We ran r2SCAN+rVV10 on P6/mmm YSi2(10-11) on Fm-3m Au(111) and found that its work of separation is 2.12 J m-2, its minimum atom–atom distance between film and substrate is 2.39 angstrom and its work function difference (film minus the substrate) is -1.18 eV. When cubic Rb2O(111)/rhombohedral RhF3(0001) is calculated with r2SCAN+rVV10 with HSE06 band edges, the valence band offset (film relative to the substrate) is 1.87 eV and the conduction band offset (film relative to the substrate) is 1.41 eV.